{"formula": "Ruddlesden-Popper strontium orthostannate", "sg": "No. 139", "xc": "r2SCAN", "shear modulus [GPa]": 72, "Young's modulus [GPa]": 182}
{"formula": "(001)-oriented Tl₅Cu₄Sc₁₀S₂₀ surface", "sg": "No. 2", "xc": "r2SCAN+rVV10", "surface energy [J/m2]": 0.54}
{"formula": "ordered MgSe₀.₅S₀.₅", "sg": "No. 187", "xc": "r2SCAN+rVV10", "bulk modulus [GPa]": 74}
{"formula": "(10-1)-oriented UZr₃C₄ surface", "sg": "No. 13", "xc": "r2SCAN", "adsorption energy of whole NH3 in r2SCAN [eV]": -0.78}
{"formula": "TaPd6Al", "sg": "P4/mmm", "case": "interstitial C", "xc": "r2SCAN", "binding energy of one added C atom [eV]": -2.16, "volume that one added C atom takes up [Å³]": 9.6, "change of the cell's net moment with one C atom added [μB]": 0.00}
{"formula": "La₂HfTe₄Se", "sg": "No. 62", "xc": "r2SCAN+rVV10", "bulk modulus [GPa]": 59}
{"formula": "Ba6PtBi2", "sg": "Immm", "case": "(031) surface", "xc": "r2SCAN+rVV10", "surface energy [J/m2]": 0.45}
{"formula": "(010)-oriented Na₂Mo₄O₁₃ surface", "sg": "No. 2", "case": "on: cation", "xc": "r2SCAN", "adsorption energy of CO on a metal or metalloid ion [eV]": -0.23, "adsorption energy of H2O on a metal or metalloid ion [eV]": -0.79, "adsorption energy of CO on a metal or metalloid ion less that of H2O [eV]": 0.55}
{"formula": "LaCo2B2", "sg": "I4/mmm", "xc": "r2SCAN+rVV10", "shear modulus [GPa]": 90, "Young's modulus [GPa]": 224}
{"formula": "AcN", "sg": "Fm-3m", "xc": "r2SCAN+rVV10", "shear modulus [GPa]": 63, "Young's modulus [GPa]": 160}
{"formula": "Ti₂FeCo₃Si₂", "sg": "No. 224", "xc": "r2SCAN", "shear modulus [GPa]": 113, "Young's modulus [GPa]": 290}
{"formula": "Mg₃MoN₄", "sg": "No. 217", "xc": "HSE06", "calculated band gap [eV]": 2.03}
{"formula": "NiPtPb3", "sg": "Pnma", "xc": "PBEsol", "volume [Å³/atom]": 22.3}
{"formula": "(0001)-oriented In₃Te₂ surface", "sg": "No. 166", "xc": "RPBE", "adsorption energy of CO by RPBE [eV]": -0.01, "adsorption energy of COOH by RPBE [eV]": 0.56, "adsorption energy of CO less that of COOH by RPBE [eV]": -0.57}
{"formula": "Ge₃₄Sb₅", "sg": "No. 2", "xc": "r2SCAN+rVV10", "bulk modulus [GPa]": 62}
{"formula": "Rb₂PtSe₂", "sg": "No. 71", "xc": "r2SCAN+rVV10", "net moment [μB/atom]": 0.00}
{"formula": "Cr₃C₆Te₄", "sg": "No. 164", "xc": "r2SCAN", "energy of formation [eV/atom]": -0.20}
{"formula": "FeVSi₂O₆", "sg": "No. 61", "xc": "r2SCAN+U", "net moment [μB/atom]": 0.00}
{"formula": "LaCuTe₂", "sg": "No. 166", "xc": "r2SCAN+rVV10", "net moment [μB/atom]": 0.00}
{"formula": "Mg₁₆GeTe₁₈", "sg": "No. 143", "xc": "r2SCAN+rVV10", "volume [Å³/atom]": 33.6}
{"formula": "(100)-oriented RaB₆ surface", "sg": "No. 221", "xc": "r2SCAN+rVV10", "surface energy [J/m2]": 2.23}
{"formula": "palladium phosphide sulfide", "sg": "No. 60", "xc": "r2SCAN", "bulk modulus [GPa]": 54}
{"formula": "MgBeS₂", "sg": "No. 33", "xc": "GW (G₀W₀@r2SCAN)", "calculated band gap [eV]": 6.05}
{"formula": "Co3RuAl4", "sg": "R-3m", "xc": "r2SCAN", "bulk modulus [GPa]": 204}
{"formula": "ScSn2", "sg": "P6222", "case": "(11-21) surface", "xc": "r2SCAN", "surface energy [J/m2]": 0.78}
{"formula": "HgMo₃Te₃", "sg": "No. 176", "xc": "BEEF-vdW", "volume [Å³/atom]": 34.3}
{"formula": "NaVB₂O₆", "sg": "No. 36", "xc": "r2SCAN", "volume [Å³/atom]": 15.1}
{"formula": "Mo₂Ge₂C", "sg": "No. 194", "xc": "r2SCAN", "volume [Å³/atom]": 14.7}
{"formula": "thorium ditelluride", "sg": "No. 62", "xc": "HSE06", "calculated band gap [eV]": 0.59}
{"formula": "(11-20)-oriented Chevrel-phase ThMo₆S₈ surface", "xc": "RPBE", "adsorption energy of whole CO2 in RPBE [eV]": -0.15}
{"formula": "Rb₄Bi₂Si₂O₇(CO₃)₂", "sg": "No. 148", "xc": "r2SCAN+rVV10", "density [g/cm³]": 4.79, "cohesive energy [eV/atom]": 5.14}
{"formula": "(110)-oriented Mg₂MnN₂ surface", "sg": "No. 73", "xc": "r2SCAN+rVV10", "surface energy [J/m2]": 1.73}